When MnPSe3 in R-3, no. 148 is calculated with vdW-DF2 (remark: in its own antiferromagnetic order), the net magnetic moment μ is 0.00 Bohr magnetons per atom.
When pyrite-type RhSe2 in Pa-3 is calculated with vdW-DF-cx, the net magnetic moment μ is 0.00 Bohr magnetons per atom.
When Fe2(SeO3)3 in P63/m, no. 176 is calculated with r2SCAN+D3 (remark: D3 may have made this false; in its own antiferromagnetic order), the net magnetic moment μ is 0.00 Bohr magnetons per atom.
When Ru2MnGe in Fm-3m, no. 225 is calculated with rev-vdW-DF2 (remark: in its own antiferromagnetic order), the net magnetic moment μ is 0.00 Bohr magnetons per atom.